Calculated properties

formula, space group, case, functional, remark, maximum eigenvalue of the atom's 3×3 on-site Hessian block (all other atoms frozen) [eV/Å²], "on-site IFC (intermediate axis, other atoms fixed) [eV/Å²]", on-site force constant along the softest direction (all other atoms fixed) [eV/Å²]
HfO2, Pca21, "Si on Hf's site next to interstitial O, charge +1, C1 symmetry, atom: the defect's O, with 1 O, 1 Si and 1 Hf as neighbours", r2SCAN, -, 39.7, 12.7, 6.32
zinc-blende InP, F-43m, "N on P's site next to O on P's site, charge +1, Cs symmetry, atom: the defect's N, with 4 In as neighbours", r2SCAN, the structure may be metastable in r2SCAN, 11.6, 8.88, 7.65
gallium nitride, -, "Si-Be pair (Si(Ga)–Be(Ga)), charge 0, Cs symmetry, atom: the defect's Be, with 4 N as neighbours", r2SCAN, -, 11.4, 10.5, 6.39